Simulation summary

Q: What does r2SCAN with half a core hole give for the O atom (of those within 4 Å) whose 1s level changes most at an O vacancy (charge 0) in amorphous In-Ga-Zn-O (In:Ga:Zn = 3:2:1) (remark: such values missed their lab check; a learned potential made the glass; some sites may ionize in a larger cell; some sites aren't minima in HSE06; some sites include a lasting rearrangement of the glass)?
A: The scatter (1σ) of the shift of the centroid of the O K-edge absorption (over 32 sites) is 0.26 eV, the shift of the centroid of the O K-edge absorption (relative to the same atom without the defect, mean over the 7 sites where it's bonded to 2 In and 1 Ga) is -0.04 eV, the shift of the centroid of the O K-edge absorption (relative to the same atom without the defect, mean over the 3 sites where it's bonded to 3 In) is -0.17 eV and the shift of the centroid of the O K-edge absorption (relative to the same atom without the defect, mean over the 7 sites where it's bonded to 1 In, 1 Ga and 1 Zn) is -0.08 eV.

Q: What does LAK with a full core hole on r2SCAN geometries give for the O atom (of those within 4 Å) whose 1s level changes most at an O vacancy (charge 0) in a-InGaZnO4 cooled at a rate of 270 × 10¹² K/s (remark: such values missed their lab check; a learned potential made the glass; some sites may ionize in a larger cell; some sites aren't minima in HSE06; some sites include a lasting rearrangement of the glass)?
A: The scatter (1σ) of the shift of the centroid of the O K-edge absorption (over 32 sites) is 0.20 eV, the shift of the centroid of the O K-edge absorption (relative to the same atom without the defect, mean over the 3 sites where it's bonded to 2 Ga and 1 Zn) is 0.13 eV, the shift of the centroid of the O K-edge absorption (relative to the same atom without the defect, mean over the 3 sites where it's bonded to 2 In, 1 Ga and 1 Zn) is 0.02 eV, the shift of the centroid of the O K-edge absorption (relative to the same atom without the defect, mean over the 3 sites where it's bonded to 2 In and 2 Zn) is 0.00 eV, the shift of the centroid of the O K-edge absorption (relative to the same atom without the defect, mean over the 4 sites where it's bonded to 3 In) is -0.05 eV and the shift of the centroid of the O K-edge absorption (relative to the same atom without the defect, mean over the 3 sites where it's bonded to 1 In, 1 Ga and 1 Zn) is -0.07 eV.

Task: estimate the LAK with a full core hole on r2SCAN geometries result for a hydroxyl's O at interstitial H (charge +1) in amorphous In-Ga-Zn-O (In:Ga:Zn = 4:2:3) (remark: such values missed their lab check; a learned potential made the glass; some sites aren't minima in HSE06; some sites include a lasting rearrangement of the glass).
Answer: scatter (1σ) of the shift of the centroid of the O K-edge absorption (over 24 sites) 0.23 eV, shift of the centroid of the O K-edge absorption (relative to the same atom without the defect, mean over the 6 sites where it's bonded to 2 In and 1 Zn) 1.02 eV and shift of the centroid of the O K-edge absorption (relative to the same atom without the defect, mean over the 4 sites where it's bonded to 3 In) 0.92 eV